We ran PBE+U on CrCuCs2O4 (Cmc21) and found that its largest spin moment on one atom is 1.290 μB.
We ran r2SCAN0 on Al3P2Sb (Imm2) and found that its calculated band gap is 2.34 eV.